Simulation summary

Ge3N4 [I-43d] was studied in PBEsol, where its calculated E$_{g}$ (direct) equals 1.917 eV.
Within GFN1-xTB (tight binding), ordered Sn$_{0.25}$Ge$_{0.75}$ [R3m, No. 160] (+2% biaxial strain in the (11-20) plane) is found to have an energy difference ΔE with respect to the unstrained lattice of 7.204 meV per atom and a ⟨σ$_{∥}$⟩ (tension positive) of 2.110 GPa.
Within r2SCAN, the titanium tantalum aluminum carbide TiTaAlC [P-6m2, No. 187] is found to have a near-Fermi-level density of states (DOS, window half-width ≈ 0.4 eV) of 0.322 states/eV per atom and an energy per atom referenced to the P-3m1-ordered phase with 0% unlike pairs of 4.198 meV per atom.
Within HSE06@PBE, LaYGa2O6 [R32] is found to have a calculated band gap of 5.1 eV.
A 2D slab of hafnium zirconium bismuth bromide HfZrBi$_{2}$Br$_{2}$ (+1% biaxial strain in its plane) was studied in r2SCAN, where its calculated band gap equals 0.0 eV.
Within MACE-MPA-0+D3(BJ) (machine-learned potential), ordered AlAs$_{0.5}$P$_{0.5}$ [R3m, No. 160] is found to have an average volume per atom of 21 Å³ per atom.
Mo2Ru2CAs3 [P3m1] was studied in rSCAN, where its near-Fermi-level density of states (DOS, window half-width ≈ 0.2 eV) equals 0.905 states/eV per atom.
A 2D slab of BN (+0.8% biaxial strain in its plane) was studied in PBE, where its valence band maximum below the vacuum level equals 5.8 eV.
Within PBE, VTi$_{4}$CN$_{4}$ [Immm, No. 71] (remark: doubtful: it includes the strain energy of another functional's geometry) is found to have a ΔH$_{f}$ of -1.5 eV/atom.
the barium zirconium lead oxide Ba$_{2}$ZrPbO$_{6}$ [P4/mmm, No. 123] was studied in PBEsol, where its ΔH$_{f}$ equals -2.6 eV/atom.
TiGe$_{2}$O$_{6}$ [C222, No. 21] was studied in PBEsol (remark: doubtful), where its hole effective mass (harmonic mean over directions) equals 3.362 m0.
Within PBE, the potassium scandium cadmium fluoride KScCd$_{2}$F$_{8}$ [Cm, No. 8] (+1.5% uniaxial strain along [010]) (remark: doubtful) is found to have a lattice parameter a of 17.24 Å.
Within vdW-DF-cx, ZrVSi2 [Pmc21] (remark: doubtful: it includes the strain energy of another functional's geometry) is found to have a ΔH$_{f}$ of -0.6 eV/atom.
ordered Cd$_{0.5}$Zn$_{0.5}$F$_{2}$ [Cmmm, No. 65] (-3% uniaxial strain along [100], other dimensions held) was studied in PBEsol, where its low-frequency dielectric constant equals 9.
Within MACE-MPA-0 (machine-learned potential), the barium zirconium titanium oxide Ba$_{3}$ZrTi$_{2}$O$_{9}$ [P4/mmm, No. 123] is found to have an average volume per atom of 14 Å³ per atom.
the hafnium tantalum titanium silicide HfTaTi$_{2}$Si$_{4}$ [Pmmm, No. 47] was studied in r2SCAN (remark: doubtful: it includes the strain energy of another functional's geometry), where its ΔH$_{f}$ equals -0.4 eV/atom.